| formula | symmetry | theory | mixing enthalpy with respect to Cmcm BaSrHf₂O₆ and Cmcm BaSrZr₂O₆ [meV per atom] |
|---|---|---|---|
| Ba2 Hf3 O12 Sr2 Zr1 | P1̄ | DFT-r2SCAN | 0.407 |